formula	theory	remark	result
R-3m Pt3Te4(0001) on Pnma BaCu2S2(101)	r2SCAN+rVV10 with HSE06 band edges	this method failed a lab check: a barrier's change between two metals on one substrate	electron Schottky barrier 1.48 eV; hole Schottky barrier 0.547 eV
cadmium (0001)/calcium oxide (110) interface	r2SCAN+rVV10 with HSE06 band edges	-	electron Schottky barrier 1.95 eV